Relaxed structures from a DFT study of interstitial H near the interface of SiO2 on the polar faces of 4H-SiC (model 3)

They can include metastable forms and reference structures, such as a clean host or a free molecule. Learned potentials proposed many of the starting structures, and made any amorphous part.

A periodic cell (C91H9O62Si119, net moment 1 μB), relaxed in r2SCAN:
281
Lattice="11.0972 0 0 -0.4268 11.089 0 -0.2774 0.1456 26.3739" pbc="T T T"
C 4.101 4.493 0.596
C 3.252 7.483 0.581
C 0.017 0.049 0.743
C 8.011 0.786 0.666
C 5.008 1.522 0.692
C 1.937 2.18 0.746
C 10.107 3.009 0.723
C 7.114 3.763 0.668
C 1.132 5.217 0.737
C 5.488 9.642 0.671
C 9.275 5.964 0.787
C 6.29 6.706 0.753
C 0.311 8.17 0.785
C 8.488 8.981 0.815
C 2.395 10.407 0.838
Si 3.694 2.749 1.227
Si 9.75 1.26 1.269
Si 6.716 2.025 1.302
Si 0.704 3.494 1.329
Si 8.826 4.239 1.315
Si 5.828 4.978 1.296
Si 2.844 5.736 1.257
Si 8.007 7.201 1.337
Si 4.99 7.938 1.294
Si 4.169 10.881 1.277
Si -0.127 6.453 1.361
Si 2.007 8.654 1.368
Si 10.207 9.442 1.4
Si 7.152 10.181 1.365
Si 1.604 0.54 1.615
C 9.706 1.27 3.195
C 6.704 2.017 3.193
C 3.701 2.755 3.159
C 0.724 3.493 3.224
C 8.831 4.231 3.209
C 5.836 4.975 3.188
C 2.863 5.724 3.171
C -0.12 6.454 3.245
C 7.993 7.211 3.224
C 4.987 7.936 3.193
C 7.142 10.158 3.237
C 4.147 10.882 3.195
C 2.018 8.659 3.256
C 10.153 9.419 3.278
C 1.592 0.537 3.406
Si 6.279 0.293 3.846
Si 8.416 2.504 3.832
Si 5.414 3.25 3.815
Si 2.437 3.995 3.822
Si 7.553 5.47 3.832
Si 4.561 6.209 3.827
Si 6.7 8.427 3.846
Si 3.322 1.042 3.881
Si 0.287 1.786 3.901
Si 10.541 4.731 3.854
Si 1.588 6.937 3.866
Si 9.702 7.69 3.875
Si 3.721 9.162 3.858
Si 0.745 9.878 3.939
Si 8.856 10.646 3.869
C 6.279 0.288 5.741
C 8.413 2.505 5.732
C 5.42 3.249 5.718
C 2.44 3.992 5.728
C 10.546 4.733 5.748
C 7.554 5.469 5.731
C 4.565 6.208 5.728
C 6.698 8.422 5.743
C 3.307 1.037 5.769
C 0.295 1.778 5.781
C 1.59 6.941 5.76
C 9.694 7.686 5.767
C 3.719 9.165 5.756
C 0.737 9.889 5.811
C 8.845 10.639 5.762
Si 1.586 0.541 6.397
Si 9.687 1.276 6.382
Si 6.701 2.016 6.352
Si 3.72 2.766 6.37
Si 0.732 3.507 6.376
Si 8.838 4.236 6.356
Si 5.844 4.976 6.352
Si 2.866 5.712 6.374
Si -0.118 6.457 6.385
Si 7.982 7.193 6.37
Si 4.993 7.927 6.375
Si 2.019 8.66 6.407
Si 10.119 9.405 6.409
Si 7.133 10.143 6.374
Si 4.15 10.886 6.385
C 6.698 2.013 8.238
C 8.844 4.241 8.241
C 5.842 4.974 8.242
C 1.578 0.537 8.286
C 9.686 1.27 8.26
C 3.711 2.762 8.256
C 0.734 3.507 8.26
C 2.864 5.714 8.267
C -0.112 6.467 8.276
C 7.986 7.194 8.257
C 4.99 7.92 8.268
C 2.015 8.665 8.297
C 10.118 9.408 8.3
C 7.133 10.135 8.266
C 4.141 10.882 8.268
Si 7.977 0.778 8.878
Si 4.987 1.526 8.881
Si 2.004 2.268 8.895
Si 10.121 2.995 8.868
Si 7.13 3.744 8.852
Si 4.135 4.482 8.896
Si 1.16 5.23 8.908
Si 9.277 5.974 8.88
Si 6.284 6.695 8.887
Si 3.284 7.428 8.928
Si 0.308 8.19 8.943
Si 8.417 8.906 8.926
Si 5.422 9.646 8.893
Si 2.435 10.392 8.916
Si 10.533 11.135 8.926
C 10.121 2.984 10.743
C 7.142 3.747 10.725
C 7.963 0.77 10.76
C 4.977 1.526 10.77
C 1.991 2.266 10.782
C 4.13 4.478 10.796
C 1.157 5.232 10.808
C 9.299 5.982 10.762
C 6.291 6.689 10.777
C 3.277 7.423 10.841
C 8.425 8.896 10.843
C 5.419 9.636 10.779
C 2.431 10.397 10.814
C 10.518 11.142 10.835
C 0.316 8.209 10.862
Si 6.694 2.031 11.346
Si 8.87 4.246 11.307
Si 1.567 0.544 11.425
Si 9.637 1.288 11.428
Si 3.691 2.753 11.412
Si 0.71 3.503 11.393
Si 5.86 4.957 11.37
Si 8.001 7.147 11.449
Si 5.001 7.906 11.408
Si 7.126 10.132 11.404
Si 4.149 10.88 11.399
Si 2.853 5.691 11.483
Si -0.103 6.478 11.454
Si 2.028 8.688 11.501
Si 10.121 9.428 11.517
C 8.92 4.266 13.119
C 6.68 2.041 13.194
C 5.854 4.929 13.225
C 1.554 0.564 13.308
C 3.644 2.732 13.313
C 0.678 3.51 13.271
C 5.011 7.87 13.282
C 7.112 10.111 13.279
C 4.168 10.877 13.284
C 9.579 1.304 13.352
C 2.854 5.662 13.449
C -0.069 6.5 13.362
C 8.008 7.096 13.378
C 2.065 8.713 13.446
C 10.124 9.454 13.482
Si 6.296 0.336 13.813
Si 0.207 1.79 13.832
Si 5.368 3.221 13.838
Si 3.296 0.998 13.883
Si 8.302 2.692 13.895
Si 10.532 4.777 13.871
Si 7.571 5.245 13.927
Si 4.622 6.131 13.9
Si 6.724 8.347 13.862
Si 2.341 3.897 14.014
Si 1.636 6.985 14.049
Si 9.7 7.677 14.017
Si 3.841 9.154 13.985
Si 8.753 10.663 14.006
Si 0.775 9.978 14.072
O 6.415 0.523 15.43
O 0.065 1.862 15.446
C 7.691 3.867 15.355
O 3.379 0.863 15.51
O 10.398 4.916 15.516
O 4.851 5.996 15.509
H 9.701 7.64 15.499
O 6.701 8.263 15.488
O 4.221 9.14 15.621
O 8.448 10.685 15.643
O 2.046 3.605 15.653
O 1.738 7.152 15.696
O 0.999 10.235 15.717
H 6.779 3.592 15.888
H 8.438 4.062 16.11
Si 0.998 2.635 16.509
Si 5.551 8.753 16.521
Si 7.105 11.1 16.477
Si 2.388 0.168 16.585
Si 10.585 4.908 17.12
Si 4.739 6.064 17.105
O 1.68 1.435 17.335
Si 1.891 6.757 17.26
O 6.311 9.947 17.317
O 7.909 1.214 17.468
O -0.011 3.418 17.504
O 3.211 5.889 17.533
O 0.671 5.83 17.634
O 5.235 7.548 17.55
O 5.554 4.867 17.794
O 2.742 10.55 17.796
O 9.362 5.535 17.99
O 1.845 7.897 18.405
Si 7.617 1.674 18.967
O 7.074 3.193 19.036
Si 5.756 4.112 19.208
Si 9.639 6.297 19.427
O 10.521 7.676 19.416
Si 2.6 10.55 19.411
O 4.494 3.184 19.618
O 6.536 0.694 19.691
Si 0.924 8.247 19.708
O 9.014 1.592 19.783
O 1.172 9.858 19.828
O 3.848 9.632 19.911
O 3.087 0.957 20.046
O 8.181 6.698 19.979
O 5.991 5.237 20.342
O 10.409 5.192 20.348
O 5.893 7.891 20.509
Si 3.865 2.197 20.751
Si 6.786 6.574 20.777
Si 4.786 8.95 21.038
O 1.369 7.641 21.155
Si 6.286 0.614 21.304
Si 9.063 1.692 21.39
O 5.036 1.562 21.676
O 2.933 3.067 21.736
O 9.421 3.193 21.818
Si 10.357 4.505 21.809
O 5.585 10.174 21.758
O 10.13 0.659 22.012
O 7.612 1.244 21.986
O 3.82 8.142 22.043
O 2.8 5.712 22.083
Si 2.473 7.288 22.288
O 0.7 4.149 22.418
O 7.13 6.407 22.355
Si 2.3 4.265 22.608
O 9.653 5.564 22.785
O 8.72 9.636 23.254
Si 8.26 6 23.427
Si 9.488 11.053 23.447
O 2.008 7.603 23.847
O -0.141 11.003 24.117
O 2.697 4.192 24.195
O 8.661 7.278 24.315
Si 8.043 8.738 24.42
O 9.019 0.831 24.467
O 7.756 4.909 24.48
O 6.436 8.612 24.52
O 5.267 4.135 24.601
O 7.128 2.428 24.659
O 3.945 9.114 24.682
O 5.949 11.1 24.661
O 4.064 6.408 24.754
Si 3.152 7.734 25.045
Si 3.903 4.824 25.101
Si 7.579 0.99 25.187
Si 6.746 3.878 25.187
Si 5.371 9.672 25.188
Si 0.805 0.385 25.562
O 1.344 1.961 25.699
O 8.521 9.44 25.789
O 1.729 10.542 25.786
H 4.737 1.649 25.967
H 9.863 3.177 25.998
H 0.8 5.356 26.012
H 6.032 6.851 26.032
H 9.033 6.125 26.072
H 0.033 8.327 26.061

A periodic cell (C91H9O62Si119, charge -1), relaxed in r2SCAN:
281
Lattice="11.0972 0 0 -0.4268 11.089 0 -0.2774 0.1456 26.3739" pbc="T T T"
C 4.098 4.492 0.594
C 3.249 7.482 0.579
C 0.014 0.049 0.742
C 8.008 0.786 0.665
C 5.005 1.521 0.691
C 1.934 2.18 0.745
C 10.105 3.009 0.722
C 7.111 3.762 0.667
C 1.129 5.217 0.736
C 5.486 9.642 0.669
C 9.272 5.963 0.785
C 6.288 6.706 0.751
C 0.308 8.169 0.783
C 8.486 8.981 0.814
C 2.392 10.406 0.835
Si 3.691 2.748 1.23
Si 9.747 1.26 1.272
Si 6.713 2.025 1.304
Si 0.701 3.494 1.331
Si 8.824 4.239 1.317
Si 5.825 4.978 1.299
Si 2.841 5.735 1.259
Si 8.004 7.2 1.339
Si 4.988 7.937 1.296
Si 4.165 10.88 1.279
Si -0.13 6.452 1.362
Si 2.005 8.653 1.369
Si 10.205 9.441 1.402
Si 7.15 10.181 1.367
Si 1.601 0.54 1.616
C 9.703 1.27 3.193
C 6.701 2.017 3.192
C 3.697 2.755 3.157
C 0.721 3.492 3.222
C 8.828 4.231 3.208
C 5.833 4.974 3.187
C 2.86 5.724 3.169
C -0.123 6.454 3.243
C 7.99 7.211 3.223
C 4.984 7.935 3.191
C 7.139 10.158 3.235
C 4.144 10.882 3.192
C 2.015 8.659 3.253
C 10.151 9.419 3.276
C 1.589 0.536 3.403
Si 6.276 0.293 3.849
Si 8.413 2.503 3.836
Si 5.411 3.25 3.819
Si 2.434 3.994 3.825
Si 7.55 5.469 3.836
Si 4.559 6.209 3.831
Si 6.697 8.426 3.849
Si 3.319 1.042 3.884
Si 0.285 1.786 3.903
Si 10.537 4.73 3.857
Si 1.586 6.936 3.869
Si 9.699 7.689 3.877
Si 3.718 9.162 3.861
Si 0.742 9.877 3.941
Si 8.853 10.646 3.872
C 6.276 0.288 5.74
C 8.409 2.505 5.731
C 5.417 3.248 5.716
C 2.437 3.991 5.726
C 10.542 4.732 5.746
C 7.55 5.468 5.729
C 4.563 6.208 5.726
C 6.695 8.421 5.741
C 3.304 1.037 5.767
C 0.292 1.778 5.778
C 1.587 6.94 5.758
C 9.692 7.685 5.765
C 3.716 9.165 5.754
C 0.735 9.888 5.808
C 8.842 10.639 5.76
Si 1.584 0.539 6.4
Si 9.684 1.276 6.387
Si 6.698 2.017 6.359
Si 3.718 2.765 6.377
Si 0.729 3.507 6.379
Si 8.834 4.236 6.363
Si 5.841 4.974 6.359
Si 2.864 5.711 6.38
Si -0.121 6.456 6.39
Si 7.979 7.192 6.375
Si 4.99 7.926 6.38
Si 2.017 8.659 6.412
Si 10.116 9.405 6.413
Si 7.13 10.143 6.379
Si 4.147 10.886 6.39
C 6.695 2.014 8.236
C 8.839 4.24 8.24
C 5.839 4.973 8.241
C 1.575 0.534 8.28
C 9.683 1.27 8.257
C 3.709 2.762 8.255
C 0.73 3.508 8.255
C 2.862 5.712 8.266
C -0.115 6.466 8.274
C 7.983 7.193 8.255
C 4.987 7.919 8.266
C 2.013 8.663 8.295
C 10.115 9.407 8.297
C 7.129 10.135 8.263
C 4.139 10.882 8.267
Si 7.973 0.779 8.888
Si 4.986 1.527 8.892
Si 1.999 2.266 8.898
Si 10.117 2.995 8.874
Si 7.125 3.742 8.866
Si 4.135 4.481 8.909
Si 1.159 5.228 8.912
Si 9.273 5.972 8.886
Si 6.28 6.693 8.897
Si 3.282 7.426 8.934
Si 0.305 8.189 8.946
Si 8.413 8.906 8.93
Si 5.419 9.645 8.898
Si 2.433 10.392 8.921
Si 10.53 11.135 8.928
C 10.117 2.984 10.742
C 7.139 3.746 10.731
C 7.957 0.773 10.759
C 4.976 1.525 10.77
C 1.985 2.264 10.768
C 4.129 4.476 10.798
C 1.156 5.231 10.806
C 9.296 5.981 10.761
C 6.287 6.686 10.774
C 3.275 7.421 10.841
C 8.422 8.895 10.838
C 5.416 9.636 10.776
C 2.429 10.396 10.812
C 10.515 11.14 10.828
C 0.314 8.208 10.858
Si 8.864 4.244 11.317
Si 1.564 0.547 11.423
Si 9.63 1.288 11.429
Si 6.683 2.04 11.388
Si 3.693 2.75 11.434
Si 0.711 3.498 11.393
Si 5.857 4.946 11.409
Si 5.002 7.905 11.41
Si 7.123 10.136 11.405
Si 4.149 10.884 11.405
Si 2.856 5.684 11.49
Si -0.105 6.477 11.452
Si 7.994 7.144 11.452
Si 2.029 8.686 11.505
Si 10.117 9.428 11.514
C 8.919 4.266 13.126
C 6.665 2.05 13.217
C 5.852 4.922 13.239
C 1.546 0.556 13.303
C 9.578 1.302 13.343
C 3.627 2.72 13.284
C 0.678 3.508 13.268
C 5.01 7.874 13.279
C 7.109 10.113 13.274
C 4.165 10.878 13.284
C -0.068 6.501 13.353
C 8.008 7.097 13.373
C 2.857 5.657 13.453
C 2.065 8.709 13.45
C 10.122 9.451 13.473
Si 6.293 0.354 13.814
Si 0.203 1.787 13.823
Si 3.292 1.011 13.868
Si 8.282 2.686 13.898
Si 10.537 4.776 13.864
Si 7.555 5.236 13.933
Si 4.636 6.122 13.898
Si 6.724 8.349 13.856
Si 2.358 3.875 14.009
Si 1.638 6.975 14.047
Si 9.696 7.675 14.005
Si 3.846 9.158 13.986
Si 8.75 10.665 13.995
Si 5.318 3.22 14.093
Si 0.77 9.975 14.065
O 6.402 0.469 15.439
O 0.057 1.854 15.439
C 7.761 3.874 15.377
O 3.358 0.847 15.498
O 10.468 4.951 15.515
O 4.844 6.087 15.515
H 9.702 7.641 15.489
O 6.708 8.276 15.485
O 4.222 9.139 15.627
O 8.459 10.684 15.638
O 2.037 3.596 15.653
O 1.723 7.133 15.702
O 0.98 10.221 15.716
H 6.927 3.617 16.02
H 8.617 4.093 15.993
Si 0.993 2.626 16.497
Si 5.558 8.756 16.521
Si 7.112 11.084 16.47
Si 2.372 0.161 16.57
Si 10.61 4.91 17.118
Si 4.751 6.084 17.102
O 1.662 1.421 17.332
Si 1.899 6.748 17.263
O 6.333 9.935 17.334
O 7.916 1.204 17.46
O -0.017 3.409 17.499
O 3.227 5.899 17.551
O 5.247 7.564 17.572
O 0.696 5.811 17.68
O 5.575 4.895 17.799
O 2.731 10.547 17.789
O 9.379 5.545 17.981
O 1.844 7.903 18.401
Si 7.618 1.673 18.95
O 7.077 3.192 19.035
Si 5.762 4.119 19.194
Si 9.644 6.302 19.415
O 10.52 7.685 19.422
Si 2.599 10.554 19.399
O 4.498 3.192 19.612
O 6.538 0.696 19.685
Si 0.927 8.251 19.701
O 9.012 1.59 19.778
O 1.175 9.861 19.835
O 3.848 9.637 19.907
O 3.09 0.96 20.04
O 8.184 6.701 19.97
O 6.001 5.228 20.35
O 10.403 5.202 20.353
O 5.894 7.89 20.513
Si 3.87 2.202 20.737
Si 6.791 6.572 20.768
Si 4.787 8.952 21.029
O 1.371 7.641 21.152
Si 6.286 0.617 21.294
Si 9.06 1.692 21.381
O 5.038 1.565 21.669
O 2.938 3.069 21.73
O 9.424 3.192 21.815
Si 10.357 4.505 21.806
O 5.586 10.177 21.752
O 10.128 0.661 22.01
O 7.612 1.244 21.984
O 3.822 8.147 22.039
O 2.805 5.714 22.081
O 7.141 6.411 22.348
Si 2.476 7.292 22.281
O 0.704 4.15 22.41
Si 2.303 4.266 22.601
O 9.658 5.553 22.8
O 8.718 9.637 23.252
Si 8.261 6.001 23.426
Si 9.485 11.056 23.444
O 2.01 7.603 23.843
O -0.145 11.006 24.116
O 2.695 4.193 24.189
O 8.663 7.28 24.312
Si 8.042 8.739 24.419
O 9.016 0.832 24.466
O 7.745 4.916 24.481
O 6.435 8.613 24.517
O 5.262 4.129 24.601
O 7.129 2.43 24.658
O 3.945 9.112 24.681
O 5.947 11.101 24.66
O 4.064 6.406 24.753
Si 3.152 7.732 25.044
Si 3.899 4.822 25.101
Si 7.577 0.991 25.188
Si 6.742 3.879 25.189
Si 5.37 9.672 25.189
Si 0.801 0.385 25.563
O 1.34 1.961 25.697
O 8.518 9.44 25.787
O 1.726 10.543 25.783
H 4.734 1.649 25.966
H 9.861 3.177 25.997
H 0.797 5.356 26.011
H 6.029 6.85 26.03
H 9.03 6.123 26.07
H 0.03 8.327 26.059

A periodic cell (C91H9O62Si119, charge +1), relaxed in r2SCAN:
281
Lattice="11.0972 0 0 -0.4268 11.089 0 -0.2774 0.1456 26.3739" pbc="T T T"
C 4.123 4.499 0.592
C 3.269 7.488 0.576
C 0.036 0.054 0.739
C 8.031 0.79 0.662
C 5.029 1.528 0.689
C 1.958 2.186 0.743
C 10.127 3.013 0.721
C 7.135 3.766 0.668
C 1.152 5.222 0.735
C 6.31 6.71 0.749
C 5.508 9.647 0.666
C 9.296 5.968 0.787
C 0.33 8.174 0.783
C 8.508 8.986 0.812
C 2.413 10.412 0.832
Si 3.715 2.754 1.222
Si 9.77 1.264 1.264
Si 6.737 2.029 1.298
Si 0.724 3.499 1.325
Si 8.848 4.243 1.313
Si 5.849 4.983 1.293
Si 2.864 5.741 1.251
Si 8.027 7.206 1.332
Si 5.01 7.943 1.287
Si 4.188 10.886 1.27
Si -0.107 6.457 1.358
Si 2.026 8.659 1.363
Si 10.227 9.448 1.396
Si 7.172 10.186 1.359
Si 1.623 0.546 1.61
C 9.727 1.276 3.193
C 6.726 2.021 3.192
C 3.722 2.761 3.156
C 0.745 3.498 3.221
C 8.853 4.236 3.21
C 5.858 4.979 3.187
C 2.883 5.729 3.168
C -0.1 6.458 3.245
C 8.014 7.216 3.222
C 5.008 7.94 3.189
C 7.163 10.163 3.234
C 4.168 10.888 3.19
C 2.037 8.665 3.253
C 10.174 9.425 3.277
C 1.612 0.543 3.402
Si 6.3 0.298 3.838
Si 8.438 2.508 3.829
Si 5.436 3.255 3.81
Si 2.457 3.999 3.816
Si 7.575 5.474 3.828
Si 4.582 6.214 3.819
Si 6.722 8.432 3.838
Si 3.741 9.168 3.848
Si 3.342 1.047 3.874
Si 0.309 1.792 3.896
Si 10.563 4.734 3.852
Si 1.608 6.942 3.86
Si 9.724 7.695 3.87
Si 0.765 9.885 3.934
Si 8.877 10.652 3.864
C 6.301 0.292 5.738
C 8.436 2.509 5.735
C 5.442 3.253 5.718
C 2.46 3.995 5.726
C 7.578 5.473 5.732
C 4.586 6.213 5.723
C 6.722 8.427 5.738
C 3.74 9.17 5.749
C 3.328 1.042 5.766
C 0.318 1.785 5.782
C 10.57 4.735 5.752
C 1.609 6.946 5.757
C 9.718 7.692 5.767
C 0.759 9.899 5.812
C 8.868 10.646 5.762
Si 6.725 2.019 6.346
Si 5.866 4.981 6.342
Si 1.608 0.551 6.395
Si 9.712 1.282 6.38
Si 3.74 2.769 6.36
Si 0.756 3.509 6.379
Si 8.863 4.24 6.355
Si 2.885 5.715 6.363
Si -0.098 6.459 6.381
Si 8.007 7.197 6.362
Si 5.016 7.933 6.359
Si 2.039 8.665 6.395
Si 10.141 9.414 6.404
Si 7.157 10.148 6.366
Si 4.172 10.891 6.372
C 6.724 2.014 8.239
C 3.733 2.766 8.25
C 8.871 4.243 8.247
C 5.863 4.982 8.237
C 1.602 0.55 8.297
C 9.717 1.277 8.265
C 0.759 3.506 8.277
C 2.88 5.714 8.26
C -0.095 6.466 8.279
C 8.011 7.199 8.256
C 5.013 7.93 8.253
C 2.033 8.669 8.289
C 10.142 9.417 8.303
C 7.159 10.14 8.265
C 4.164 10.888 8.261
Si 7.154 3.749 8.837
Si 10.987 0.054 8.932
Si 8.015 0.781 8.874
Si 5.006 1.534 8.864
Si 2.039 2.277 8.917
Si 10.146 2.996 8.883
Si 4.154 4.482 8.879
Si 1.176 5.229 8.909
Si 9.294 5.975 8.884
Si 6.307 6.708 8.867
Si 3.309 7.43 8.895
Si 0.323 8.188 8.928
Si 8.442 8.91 8.919
Si 5.447 9.654 8.875
Si 2.456 10.398 8.898
C 7.155 3.752 10.707
C 8.016 0.772 10.764
C 4.999 1.534 10.758
C 2.042 2.279 10.838
C 10.146 2.986 10.775
C 4.146 4.481 10.778
C 1.169 5.228 10.82
C 9.305 5.981 10.782
C 6.311 6.714 10.762
C 3.302 7.422 10.801
C 8.451 8.9 10.845
C 5.445 9.649 10.77
C 2.454 10.398 10.795
C 10.981 0.059 10.859
C 0.324 8.199 10.852
Si 6.725 2.021 11.294
Si 8.87 4.241 11.317
Si 5.869 4.98 11.314
Si 1.608 0.547 11.437
Si 0.733 3.5 11.434
Si 2.872 5.697 11.447
Si 5.012 7.919 11.372
Si 2.044 8.675 11.423
Si 7.159 10.139 11.39
Si 4.169 10.893 11.361
Si 9.685 1.294 11.474
Si 3.759 2.774 11.461
Si -0.094 6.469 11.46
Si 8.013 7.16 11.456
Si 10.144 9.429 11.513
C 6.72 2.001 13.113
C 8.889 4.254 13.138
C 5.849 4.993 13.138
C 1.621 0.556 13.326
C 0.706 3.501 13.333
C 5.004 7.894 13.283
C 2.07 8.681 13.338
C 7.145 10.12 13.271
C 4.187 10.893 13.258
C 2.871 5.683 13.391
C -0.071 6.48 13.388
C 8 7.125 13.42
C 9.652 1.31 13.467
C 3.788 2.787 13.461
C 10.153 9.45 13.498
Si 6.328 0.337 13.768
Si 3.796 9.172 13.821
Si 3.354 1.038 13.907
Si 8.285 2.663 13.897
Si 5.645 3.305 13.906
Si 10.495 4.752 13.89
Si 7.527 5.266 13.904
Si 4.617 6.136 13.868
Si 6.708 8.385 13.856
Si 0.314 1.771 13.955
Si 2.395 3.957 14.019
Si 1.653 6.97 14.002
Si 9.713 7.676 14.042
Si 0.829 9.934 14
Si 8.78 10.656 14.041
C 7.151 3.736 15.132
O 6.404 0.516 15.399
O 10.111 4.847 15.498
O 4.814 5.974 15.491
H 9.716 7.654 15.526
O 6.482 8.373 15.479
O 3.444 0.808 15.554
O 0.499 1.742 15.585
O 1.857 7.172 15.635
O 1.272 9.955 15.632
O 2.096 3.836 15.658
O 3.952 9.375 15.705
O 8.412 10.626 15.677
H 7.159 3.74 16.218
Si 2.662 10.489 16.259
Si 7.075 11.11 16.48
Si 1.2 2.801 16.599
Si 5.421 8.835 16.58
Si 10.444 4.888 17.078
Si 4.64 6.052 17.087
Si 1.84 6.722 17.195
O -0.049 3.438 17.428
O 0.519 5.907 17.419
O 6.191 10.016 17.351
O 7.891 1.218 17.462
O 3.121 5.803 17.516
O 5.002 7.602 17.506
H 3.076 2.106 17.551
O 2.138 2.165 17.738
O 5.521 4.94 17.826
O 2.825 10.597 17.817
O 9.286 5.493 18.037
O 1.826 7.867 18.34
Si 7.609 1.698 18.965
O 7.058 3.217 18.976
Si 5.748 4.133 19.217
O 10.53 7.645 19.397
Si 2.617 10.537 19.438
Si 9.634 6.272 19.451
O 4.498 3.175 19.605
O 6.524 0.724 19.69
Si 0.931 8.224 19.672
O 9.005 1.621 19.776
O 1.178 9.842 19.759
O 3.847 9.588 19.906
O 8.197 6.694 20.035
O 3.126 0.928 20.076
O 10.443 5.177 20.345
O 6.005 5.224 20.373
O 5.904 7.881 20.502
Si 3.875 2.202 20.765
Si 6.793 6.567 20.816
Si 4.799 8.936 21.048
O 1.408 7.651 21.118
Si 6.291 0.626 21.31
Si 9.073 1.696 21.388
O 5.053 1.587 21.69
O 2.929 3.07 21.728
O 5.583 10.182 21.741
O 9.425 3.197 21.82
Si 10.369 4.502 21.816
O 10.141 0.658 21.996
O 7.625 1.242 21.982
O 2.792 5.709 22.075
O 3.842 8.127 22.052
Si 2.482 7.287 22.283
O 0.702 4.144 22.443
O 7.115 6.411 22.393
Si 2.304 4.264 22.617
O 9.653 5.583 22.757
O 8.741 9.638 23.25
Si 8.274 6.005 23.441
Si 9.506 11.058 23.44
O 2.015 7.614 23.836
O -0.122 11.018 24.108
O 2.723 4.189 24.193
O 8.683 7.283 24.322
Si 8.063 8.744 24.42
O 9.034 0.84 24.454
O 7.8 4.9 24.49
O 6.455 8.615 24.514
O 5.297 4.16 24.595
O 7.134 2.429 24.656
O 4.069 6.415 24.743
O 3.962 9.119 24.675
O 5.967 11.101 24.652
Si 3.163 7.742 25.038
Si 3.926 4.831 25.099
Si 7.596 0.993 25.182
Si 6.769 3.882 25.189
Si 5.389 9.675 25.183
Si 0.824 0.392 25.557
O 1.364 1.967 25.696
O 8.538 9.45 25.787
O 1.746 10.546 25.781
H 4.759 1.656 25.963
H 9.883 3.183 25.996
H 0.818 5.362 26.009
H 6.052 6.854 26.027
H 9.055 6.126 26.072
H 0.051 8.331 26.059
